Calculated properties

Formula & Symmetry & Theory & Calculated least direct gap [eV] & Calculated band gap with spin-orbit coupling [eV] & lab value \\
\hline
monoclinic Sb4Te3Se3 & Cm, No. 8 & HSE06 & 0.32 & 0.05 & Sb2Se1.5Te1.5 (alloy): optical gap 0.09 eV (optical properties) \\